| formula | case | functional | remark | energy of the parent bulk crystal relative to the bulk monoclinic (P21/c) phase [meV per cation] |
|---|---|---|---|---|
| freestanding Hf0.5Zr0.5O2 membrane with (112) faces and 8 cation layers, derived from the tetragonal P42/nmc polymorph | Miller indices referred to a 3.6 × 3.6 × 5.2 Å cell, alternating Hf and Zr planes, 1 NH3 adsorbed per 37 Å² cell on each surface | LDA on r2SCAN+rVV10 geometries | not checked against measurements | 84.7 |